Computed values

GGA-PBE predicts that cubic ordered Zn0.25Hg0.75Te [#215] has an enthalpy of mixing ΔH_mix from the F-43m end members ZnTe and HgTe of 8.700 meV per atom.
Stillinger-Weber (force field) predicts that cubic ordered Zn0.75Hg0.25Te [#215] has an enthalpy of mixing ΔH_mix from the F-43m end members ZnTe and HgTe of 5.955 meV per atom.